Simulation summary

According to DFT (PBE), scandium bismuth aluminum oxide (ScBiAl2O6) (space group R3, #146) (-0.8% axial strain in the [0001] direction) has a static relative permittivity of 29.1.

According to r2SCAN meta-GGA, Li5HfNAs2 (space group P4/mmm, #123) (remark: doubtful: the k-mesh, or the interpolation on it, may be too coarse) has a DOS within ~0.2 eV of EF of 0.083 states/eV per atom.